First-principles data

Calculations on ordered Au₂Sb₀.₅P₀.₅Bi (space group #82) with MACE-MPA-0 (machine-learned potential) yield a heat of formation of 0.05 eV per atom.
With PBEsol+D3(BJ), we obtain for ordered Ga₀.₂₅Al₀.₇₅As₀.₂₅Sb₀.₇₅ (space group #156) a heat of formation of -0.06 eV per atom.
Calculations on Ta₂CoNi₃ (space group #166) with r2SCAN+rVV10 yield a heat of formation of -0.19 eV per atom.
Calculations on ordered Mo₀.₅W₀.₅Fe₃Si₂ (space group #139) with r²SCAN yield a heat of formation of -0.10 eV per atom.
With r²SCAN, we obtain for HfRuFeAl (space group #216) a heat of formation of -0.45 eV per atom.
With PBEsol+D3(BJ), we obtain for Cs2PbZn2Se3S (space group Cm) (remark: doubtful: it includes the strain energy of another functional's geometry) a heat of formation of -0.86 eV per atom.
Calculations on BaIn₂Se₂Te₂ (space group #66) with GGA-PBEsol yield a heat of formation of -0.86 eV per atom.
With r2SCAN+rVV10, we obtain for SrZnAsI (space group #166) (remark: doubtful: it includes the strain energy of another functional's geometry) a heat of formation of -1.28 eV per atom.
With OFR2, we obtain for Sr₂ZrAlO₆ (space group #225) a heat of formation of -3.05 eV per atom.
Calculations on aluminum niobate (AlNbO₄) (space group #216) with r²SCAN yield a heat of formation of -2.98 eV per atom.
Calculations on ordered Sn₀.₅Si₀.₅S₂ (space group #82) with optB88-vdW (remark: doubtful: it relaxed to a cell whose proportions differ from the given one's by over 8%) yield a heat of formation of -0.66 eV per atom.
Calculations on TaIr₄Al₅ (space group #123) with optB88-vdW (remark: doubtful: it includes the strain energy of another functional's geometry) yield a heat of formation of -0.81 eV per atom.
With r2SCAN+SOC, we obtain for YRuIrGa₂ (space group #119) a heat of formation of -0.65 eV per atom.
With GGA-PBEsol, we obtain for MgLa₂SiO₆ (space group #148) a heat of formation of -3.31 eV per atom.
With MACE-MPA-0 (machine-learned potential), we obtain for Rb₄AuCl₃ (space group #65) a heat of formation of -1.60 eV per atom.
With BEEF-vdW, we obtain for Au2CdI4 (space group I-42m) a heat of formation of -0.40 eV per atom.
With DFT-LDA, we obtain for CsIrSe₂ (space group #194) a heat of formation of -0.66 eV per atom.
Calculations on Cu₂CdSiSe₂Te₂ (space group #5) with SCAN+rVV10 (remark: doubtful: it includes the strain energy of another functional's geometry) yield a heat of formation of -0.28 eV per atom.
With PET-MAD-S 1.6 (machine-learned potential), we obtain for CaMg₅Bi₄ (space group #164) a heat of formation of -0.51 eV per atom.
With PBEsol+D3, we obtain for ordered Cd₀.₈Zn₀.₂S₀.₂Te₀.₈ (space group #160) a heat of formation of -0.31 eV per atom.
Calculations on ordered Sn₀.₁Si₀.₅Ge₀.₄ (space group #44) with WC (remark: doubtful: it includes the strain energy of another functional's geometry) yield a heat of formation of 0.06 eV per atom.
With HSE, we obtain for Sn7S3Se4 (space group R3m) a heat of formation of -0.37 eV per atom.
Calculations on ZrAlGa2 (space group P4/mmm) with SevenNet-l3i5 (machine-learned potential) yield a heat of formation of -0.50 eV per atom.
Calculations on Cd3AsBr2Cl (space group Pm) with r²SCAN yield a heat of formation of -0.84 eV per atom.
With GGA-PBEsol, we obtain for NaAs₃ (space group #166) a heat of formation of 0.37 eV per atom.
With PET-MAD-S 1.6 (machine-learned potential), we obtain for La₂PdCuZn₄ (space group #38) a heat of formation of -0.48 eV per atom.
Calculations on CdAl₄As₄S (space group #160) with PET-OMat-S (machine-learned potential) yield a heat of formation of -0.53 eV per atom.
With optB88-vdW, we obtain for Au₂ZnSiTe₄ (space group #82) a heat of formation of -0.12 eV per atom.
Calculations on InAl3P2SbAs (space group Cm) with GGA-PBEsol yield a heat of formation of -0.32 eV per atom.
With PET-MAD-S 1.6 (machine-learned potential), we obtain for CaMgZn₂In (space group #119) a heat of formation of -0.33 eV per atom.
Calculations on RbAlBr₆ (space group #1) with MACE-MPA-0 (machine-learned potential) yield a heat of formation of -1.25 eV per atom.
With PET-OMat-S (machine-learned potential), we obtain for LiBaAgVSe₄ (space group #82) a heat of formation of -0.98 eV per atom.